First-principles data

formula & symmetry & system & theory & remark & result \\
\hline
AcPd$_2$Tl & #51 & - & Meep, on r²SCAN & - & extinction ratio of the wire grid at 248 nm 19.5 dB; wire-grid polarizer transmittance at 248 nm 43 % \\
Sc4GaS3 & C2/m & - & r²SCAN & - & room-temperature resistivity 35.5 μΩ·cm \\
K3AuTe & Cmcm & (021) surface & r²SCAN & perhaps lowered by a distortion & surface energy per unit area 0.20 J m⁻² \\
Mn$_5$O$_8$ & #12 & - & derived from displacements and Berry phases for the dielectric response (r²SCAN) & - & frequency of the softest polar mode 179 cm-1 \\